DFT results

[optB88-vdW//rev-vdW-DF2] SiF4* → SiF3* + F* on Ru(0001) (remark: the same calculation in rev-vdW-DF2 missed its lab check; DFT didn't follow the whole path): barrier height from the adsorbed reactant to the transition state = 0.67 eV, ETS − E(gas-phase reactant) = 0.37 eV